Simulation summary

Q: What does r²SCAN give for a regular Si-Si bond with an added F atom near the Si<sub>4</sub>O<sub>5</sub>N<sub>2</sub>/Si(001) interface (d<sub>int</sub> = 0.1 Å (in a-Si<sub>4</sub>O<sub>5</sub>N<sub>2</sub>, from interface #2)) (remark: one site in one model; a lower state of another sort isn't counted; not checked against measurements)?
A: The E<sub>b</sub> (positive if bound) vs. F_i at a depth of 5.3 Å in Si, at E<sub>F</sub> = E<sub>v</sub>(Si) is 0.76 eV.